Calculated properties

the MnAsSe (001) surface in #14 (d_slab = 10.7 Å) was studied in DFT-LDA, where its density of states within about 0.2 eV of the Fermi level equals 0.565 states/eV per atom, its spin polarisation near the Fermi level equals -32.73 % and its largest spin moment on one atom equals 2.434 μB. Ni₃Hf₂ in #64 was studied in N12, where its volume equals 15 Å³/atom.